[DFT (r2SCAN)] AlMn5Ta2B2 [P4/mbm, #127]: mean atomic volume = 12 Å³/atom